Task: estimate the r2SCAN+rVV10 result for the reaction Si-O + HF → Si-F + H-O of one molecule with one Si-O bond in amorphous organosilica (SiCOH) with a quarter of its siloxane linkages replaced by Si-CH2-Si (represented by Si32C16O48H32) (at one 1.62 Å bond picked as typical, with the attacked Si bonded to 4 O, and the leaving O to 2 Si at an angle of 144° to the bond, at the transition state) (remark: the glass is a bond-switching model).
Answer: attacked-Si Bader charge 3.27 e, net atomic charge of the leaving O from Bader analysis -1.56 e, net Bader charge on the reacting molecule's F -0.82 e and Bader charge on the transferred H atom 0.69 e